DFT results

At the r2SCAN+D4 level, zinc phosphorus trisulfide [C2/m] shows a formation energy of -0.53 eV/atom.

At the hybrid DFT (HSE06) level, K3Au3Bi2 [R-3m] shows a computed least direct gap of 1.22 eV.

According to a learned potential, on a structure that the potential relaxed and DFT didn't, Al8Ir3ScY2 [Cmcm] has a volume by a learned potential, on a structure that it relaxed and DFT didn't of 17.07 Å³ per atom, a formation energy by a learned potential, on a structure that it relaxed and DFT didn't of -0.835 eV per atom and an energy above rivals by a learned potential, on a structure that it relaxed and DFT didn't of 72 meV per atom.

At the DFT (r2SCAN) level, rutile-type ruthenium dioxide shows a largest atomic moment of 0.75 μB, a magnetisation of 0.00 T, a size of the spin polarisation at Fermi level of 0.0 % and a lead of parallel spins over the best other order of -31 meV per magnetic atom.

At the DFT (r2SCAN) level, Sn3Sb5 [R-3m] shows a magnetic moment of 0.00 μB/atom.

At the DFT (r2SCAN) level, TbBiNb2O8 [P2] shows an electronic permittivity of 5.44, a lowest optical vibration at Γ of 86 cm⁻¹, a highest vibration at Γ, with the longitudinal shift of 811 cm⁻¹ and a mean frequency of the polar vibrations of 130 cm⁻¹.

According to DFT (r2SCAN), Sn2PtPd [P-3m1] has a formation energy of -0.56 eV/atom.

According to r2SCAN+rVV10, Nb4C2PS2 [R3m] has a spin polarisation of the current, negative for the minority spin of 0.0 %, a root-mean-square Fermi velocity of 4.51 10⁵ m/s, a lowest plasma frequency of any direction of 1.14 eV, a resistivity times mean free path of 24.6 10⁻¹⁶ Ω m², a resistivity times mean free path, along the best axis of 17.3 10⁻¹⁶ Ω m² and a resistivity times mean free path, along the worst axis of 158.3 10⁻¹⁶ Ω m².

According to r2SCAN+rVV10, WMg2Te2Cl4 [P3m1] has a volume of 23.6 Å³/atom.

At the DFT (r2SCAN) level, MnRuAl2 [P4/mmm] shows a magnetic moment of 0.00 μB/atom.

According to DFT (r2SCAN), RuTcLa [Imma] has a formation energy of -0.05 eV/atom.

According to r2SCAN+D4, CuNbCl6 [P3] has a computed least direct gap of 1.02 eV.